Simulation summary

AlGe2NdO7 (No. 14); r2SCAN (remark: 4f levels left out); theoretical least direct gap: 4.50 eV
EuGaSn (No. 194); r2SCAN; largest spin moment within a sphere: 6.92 μB; best other order less best altermagnet: -4.0 meV per magnetic atom